Calculated properties

| formula | symmetry | system | lab value | method | remark | ionisation energy [eV] |
|---|---|---|---|---|---|---|
| trigonal In₂GaSb₃ (indium gallium antimonide) | P3m1 | (112̄0) surface plane, 4.5 Å thick film | - | DFT-PBEsol | - | 4.8 |
| PbCl2-type ThS2 | Pnma | (001) surface, 12.8 Å film | - | HSE03 | - | 5.5 |
| trigonal In₂AlP₃ (indium aluminum phosphide) | P3m1 | (112̄0) surface plane, 8.1 Å thick film | - | DFT-PBE | - | 5.4 |
| orthorhombic V₂O₅ (vanadium oxide) | Pmmn | (010) surface plane, 17.4 Å thick film | - | DFT (LDA) | - | 6.5 |
| GaAl4Sb5 | R3m | (11-20) surface, 8.8 Å film | - | DFT-PBE | - | 4.8 |
| (100)-oriented orthorhombic ordered Sn₀.₂₅Si₀.₇₅ surface | Pmn2₁ | H-terminated 6.0 Å slab | - | BLYP | - | 4.6 |
| (110)-oriented B3 AlAs surface | - | 4.1 Å thick film | AlAs (F-43m): ionisation energy 6 eV | LAK | - | 5.9 |
| (110)-oriented orthorhombic LaSO surface | Cmce | 5.4 Å thick film | - | HSE06+D3(BJ) | - | 4.6 |
| orthorhombic Au₂O₃ (gold oxide) | Fdd2 | (010) surface plane, 9.6 Å thick film | - | DFT-r2SCAN | - | 6.7 |
| (010)-oriented monoclinic SiO₂ surface | Cc | 8.7 Å thick film | SiO2 (amorphous): ionisation energy 9.4 eV | HSE06@PBE | - | 7.9 |
| (001)-oriented monoclinic ordered Ge₀.₅Sn₀.₅O₂ surface | P2₁/c | 5.1 Å thick film | - | DFT-r2SCAN | - | 7.6 |
| W4S3O5 | Cm | sheet, 2 layers | - | HSEsol | doubtful | 5.2 |
| rhombohedral ordered MoSe₁.₇₅S₀.₂₅ | R3m | two-dimensional crystal, 2 monolayers | - | HSE06@PBE | doubtful | 5.1 |
| (100)-oriented ferroelectric orthorhombic ZrO₂ surface | - | 7.9 Å thick film | - | DFT-PBE | - | 7.1 |
| monoclinic W₂MoS₄Se₂ | Cm | two-dimensional crystal, 2 monolayers | - | optB86b-vdW | doubtful | 5.3 |
| (010)-oriented orthorhombic Ga₂AlSbAs₂ surface | Imm2 | 12.5 Å thick film | - | DFT-PBE | - | 4.7 |
| (112̄0)-oriented high-pressure rhombohedral KO₃Cl surface | - | 14.3 Å thick film | - | HSE06@PBE | - | 7.4 |
| HfO2 | Pca21 | (100) surface, 10.4 Å film | - | DFT (LDA) | - | 7.4 |
| (100)-oriented orthorhombic ordered Ga₀.₅Al₀.₅N surface | Pmn2₁ | 7.9 Å thick film | - | DFT (LDA) | - | 6.0 |
| YSc5N6 | C2/m | (100) surface, 6.9 Å film | - | DFT-PBE | - | 3.7 |
| MgPbS2 | Pmmn | (010) surface, 11.4 Å film | - | DFT-PBE | - | 4.7 |
| Mg2Sb2Se5S | - | sheet | - | DFT-PBE | doubtful | 5.9 |
| (100)-oriented tetragonal InGa₂PSb₂ surface | I4̄m2 | 4.3 Å thick film | - | DFT-HSE06 | - | 4.9 |
| tetragonal InAl₂Sb₃ (indium aluminum antimonide) | I4̄m2 | (100) surface plane, 8.9 Å thick film | - | DFT-r2SCAN | - | 5.0 |